DFT results

AlGa₂In₂As₅ (Cm) by DFT-PBE → formation energy -0.32 eV/atom
HfTiNbN3 (I4mm) by DFT-PBEsol → formation energy -1.70 eV/atom
TiZr₂N₃ (Immm) by DFT-PBEsol → formation energy -1.90 eV/atom
YSc3HfZrO10 (Cm) by SevenNet-0 (machine-learned potential) → formation energy -3.54 eV/atom